{"compound": "FeGa₃Mn₄", "space_group": "P-31m, #162", "method": "r²SCAN", "average volume per atom [Å³/atom]": 14.2}
{"compound": "FeSbTe", "space_group": "P2₁/c, #14", "method": "r²SCAN", "average volume per atom [Å³/atom]": 21.4}